PBE+U predicts that SrAl2ZrO6 (space group P4/mmm) has a theoretical E_gap of 1.71 eV.
WC gives GaYN2 (space group P4/mmm) (remark: doubtful) a near-Fermi-level density of states (DOS, window half-width ≈ 0.2 eV) of 0.148 states/eV per atom.